Simulation summary

## C on O's site with added H near the interface of amorphous HfO2 on amorphous InGa3Zn2O8, 6.8 Å into the amorphous InGa3Zn2O8 from interface 2
DFT-HSE06 results
remark: one site in one model; a metastable level; includes a wider rearrangement of the stack; an unsure charge correction; this method missed its lab check
(+4/+3) charge transition level above the VBM of amorphous InGa3Zn2O8: 1.81 eV

## chlorine interstitial near the heterointerface of an amorphous Al2O3 film on amorphous InGa3Zn2O8, in a-InGa3Zn2O8 1.3 Å from interface 2, nearest neighbours 1 Ga + 1 In + 1 Zn when q = +1, 1 Ga + 1 Zn when q = -1
DFT-r2SCAN results
remark: one site in one model; the glass itself may hold the carrier; includes a wider rearrangement of the stack; involves a charge at which the stack's own anions bond to each other; the defect moves or rebonds away from this site; not converged with the cell's size; the same calculation in HSE06 missed its lab check
(+1/-1) charge transition level above the VBM of amorphous InGa3Zn2O8: 0.69 eV